DFT results

Calculations on Cᵢ in monoclinic HfO₂ in P2₁/c, #14 (spin-polarized, total moment 1 μB at charge state -1 and 0 μB at charge state -2, not the lowest-energy structure but a metastable one at charge state -1) with HISS (remark: one charge is never the lowest (negative U); such barriers missed their lab check, and real ones can be far lower) yield a classical electron-capture energy barrier from the crossing of the configuration-coordinate curves, initial charge -1 of 0.37 eV and a Marcus-theory energy barrier to electron capture, initial charge -1 of 0.34 eV.
Calculations on the C_Si–Hᵢ center in beta-Si₃N₄ (spin-polarized, total moment 1 μB at charge state 0 and 0 μB at charge state -1, not the lowest-energy structure but a metastable one at charge state -1) with DD-r2SCAN (remark: one charge is never the lowest (negative U); it has rearranged away from the named sites; such barriers missed their lab check, and real ones can be far lower) yield a classical barrier to hole trapping by the defect in charge state -1, from configuration-coordinate curves of 1.52 eV and a Marcus barrier for valence-band hole capture by the -1 charge state of 1.78 eV.